{"formula": "near-interfacial V_O defect with one N atom added, a-SiO2 on a-InGaZnO4, model #2", "case": "depth in a-InGaZnO4 = 2.3 Å, relative to interface 1", "xc": "r2SCAN", "remark": "one site in one model; a metastable level in HSE06; the glass itself may hold the carrier; the same calculation in HSE06 missed its lab check", "Et − Ev (0/-1), a-InGaZnO4 [eV]": 1.03}
{"formula": "an O vacancy with added N near the interface of amorphous Al2O3 on amorphous InGaZnO4", "case": "6.4 Å into the amorphous InGaZnO4 from interface 1", "xc": "HSE06", "remark": "one site in one model; one charge is only metastable; the glass itself may hold the carrier; includes a wider rearrangement of the stack; its depth differs with its charge; this method missed its lab check", "Et − Ev (+1/0), a-InGaZnO4 [eV]": 2.98}
{"formula": "O vacancy with added H near the amorphous HfO2/amorphous InGaZnO4 interface", "case": "depth in a-InGaZnO4 = 1.0 Å, relative to interface 1", "xc": "HISS", "remark": "one site in one model; a metastable level in HSE06; the glass itself may hold the carrier; the passivant doesn't stay bonded at the defect; includes a wider rearrangement of the stack; its depth differs with its charge; the same calculation in HSE06 missed its lab check", "Et − Ev (+2/+1), a-InGaZnO4 [eV]": 2.71}